Computed values

As4 Se8 Si1 (P-4), scheme: MBD, parts: layers by HSE06+TS (on r2SCAN+rVV10's structures) → exfoliation energy in HSE06+TS 11.8 meV/Å²
Al1 Nb1 Zn2 (P4/mmm) by DFT-r2SCAN → bulk modulus 137 GPa
Ga6 Mn1 (P2_1/m) by DFT-r2SCAN → largest atomic moment 2.87 μB, magnetisation 0.00 T, size of the spin polarisation at Fermi level 0.00 %, lead of parallel spins over the best other order -70 meV per magnetic atom
Al1 Fe6 Ga2 (C2/m) by DFT-r2SCAN → bulk modulus 156 GPa
Cr3 Lu1 Mg2 S8 (R-3m), (01-12) slab by DFT-r2SCAN → ionization energy 5.9 eV
La1 Ni1 P1 (P6_3/mmc) by DFT-r2SCAN → magnetic moment 0.0 μB per atom
ordered BeTe0.5Se0.5 (R3m) by DFT-r2SCAN → calculated band gap 2.2 eV
Ba1 Cu1 S3 Sc1 (Cmcm) by DFT-r2SCAN → energy to give off solid S 1.52 eV per S atom, mass that the first step gives off as S 4.7 %
Co1 Dy3 O6 (Cmc2_1) by r2SCAN+U → volume 13 Å³ per atom
Sc5 Se2 (C2/c), (110) slab by DFT-r2SCAN → work function 2.8 eV
Cr1 Cu1 O6 Te1 (P4_2nm) by DFT-r2SCAN → density 6.07 g/cm³, energy above competing phases 20 meV/atom, cohesive energy 4.31 eV/atom
Ag2 Sn1 Te4 Zn1 (I-4), light: sun, lifetime: 1, gap: HSE06, bands: hse06 by a photovoltaic cell's simulation (drift-diffusion, with HSE06's gap and carriers and r2SCAN's spectrum) → cell efficiency in sunlight 5.71 %, open-circuit voltage in sunlight 0.25 V, short-circuit current per watt in sunlight 401 mA/W, fill factor in sunlight 57 %